crystal  symmetry  method  remark  bulk Sharvin conductance per unit area in the [0001] direction at 300 K [×10¹⁵ S/m²]
hexagonal rhenium  P6<sub>3</sub>/mmc, #194  r2SCAN meta-GGA  not checked against measurements  1.51